Task: estimate the optB88-vdW result for a (10-11)-oriented surface of Al6 Cu2 Ru1 (P-3m1, #164) (9.9 Å film).
Answer: work function 4.12 eV

Q: What does r²SCAN give for Cd3 Gd1 (P63/mmc, #194)?
A: The net spin moment is 1.87 μB per atom.

Q: What does MS-PBEl give for antimony substituting for silicon (Sb_Si) in orthorhombic barium orthosilicate (1 in 4)?
A: The total magnetic moment per cell is 0.999 μB and the highest spin moment of any atom is 0.228 μB.

Q: What does DFT-LDA give for Ga substituting for Ge in GeSi5 (Amm2) (1 in 12) (remark: doubtful: it includes the strain energy of another functional's geometry)?
A: The ΔE_sub is 0.33 eV.

Task: estimate the HSE result for a neutral vacant indium site (Va_In) in Ag2 Al1 In1 Pd2 Zr2 (P-4m2, #115) (32-atom cell).
Answer: DOS within ~0.4 eV of EF 0.387 states/eV per atom

Q: What does SevenNet-0 (machine-learned potential) give for Fe7 V6 (R-3m, #166)?
A: The V/N is 11.8 Å³/atom.

Q: What does PET-OMat-S (machine-learned potential) give for Hg4 S1 Se1 Te6 Zn4 (Cm, #8)?
A: The bulk modulus is 40 GPa.

Q: What does rVV10 give for a sheet of AuInTe2 (Pccm) (2 layers)?
A: The VBM depth below vacuum is 5.40 eV.

Task: estimate the GGA-PBEsol result for a neutral N interstitial in CrTi2NbN4 (R3m) (32-atom cell, from the pure elements).
Answer: defect formation energy 4.99 eV

Q: What does r2SCAN+SOC give for a (001)-oriented surface of Ru6 Ta1 Ti5 (Immm, #71) (19.5 Å film) (remark: doubtful: it includes the strain energy of another functional's geometry)?
A: The surface energy is 2.66 J m⁻².

Q: What does GGA-PBEsol give for selenium substituting for oxygen (Se_O) in Al2 O1 Sc6 (Fm-3m, #225) (1 in 4)?
A: The ΔE_sub is 5.01 eV.

Task: estimate the GGA-PBEsol result for a (110) slab of Fe2 Mn1 Ni2 Pd1 (about 7 Å thick (on the ordered crystal's own axes), with Co for the outermost Mn).
Answer: DOS within ~0.2 eV of EF 1.083 states/eV per atom, spin polarization P close to the Fermi level -53.22 % and highest spin moment of any atom 3.021 μB

Task: estimate the GGA-PBEsol result for a (11-20)-oriented surface of cesium dibromoiodide (CsIBr2) (R-3m, #166) (6.4 Å film).
Answer: VBM depth below vacuum 6.15 eV

Q: What does GFN1-xTB (tight binding) give for a neutral vacant selenium site (Va_Se) (site 1 of 5) in S3 Se5 Ta1 W3 (Cm, #8) (24-atom cell)?
A: The DOS within ~0.4 eV of EF is 0.279 states/eV per atom.

Q: What does GGA-PBEsol give for the (100) surface of BaCoTe2O8 (C2/m) (8.4 Å film)?
A: The theoretical band gap is 0.45 eV.

Q: What does DFT-LDA give for a free-standing 2D crystal of Mo1 Se8 Ti1 Zr2 (C2/m, #12) (1 layer)?
A: The work function is 5.45 eV.

Q: What does r2SCAN+D3(BJ) give for Al4 As1 In1 P1 Sb3 (Cm, #8) (remark: doubtful: it includes the strain energy of another functional's geometry)?
A: The E_form is -0.32 eV/atom.

Task: estimate the GGA-PBEsol result for Al1 B1 In1 P3 (Imm2, #44).
Answer: bulk modulus 95 GPa

Task: estimate the HSE result for a neutral vacant zinc site (Va_Zn) in La13 Zn2 (P-1, #2) (30-atom cell, La-rich) (remark: doubtful: it includes the strain energy of another functional's geometry).
Answer: defect formation energy 0.62 eV

Q: What does GGA-PBEsol give for a (010)-oriented surface of Ag1 Au6 In3 (P21/m, #11) (4.6 Å film)?
A: The work function is 4.55 eV.

Task: estimate the HSE result for tungsten substituting for niobium (W_Nb) in Nb2 Pd1 (Fmmm, #69) (1 in 18).
Answer: DOS within ~0.4 eV of EF 0.552 states/eV per atom

Q: What does MACE-MPA-0 (machine-learned potential) give for neutral helium in an interstitial position (He_i) in Bi1 Lu1 O4 (C2/c, #15) (24-atom cell, from the pure elements)?
A: The defect formation energy is 0.34 eV.

Task: estimate the HSE result for a (100)-oriented surface of Ag1 O4 V1 Zn1 (I-4, #82) (7.6 Å film).
Answer: VBM depth below vacuum 7.93 eV

Task: estimate the r²SCAN result for sulfur substituting for arsenic (S_As) (site 4 of 4) in Al1 As7 Ga6 (I-4m2, #119) (1 in 14).
Answer: cell parameter a 4.018 Å, unit cell dimension c 39.55 Å, ⟨d⟩ from the doped site to its 4 NNs 2.461 Å and lattice volume change on a per-atom basis 0.155 %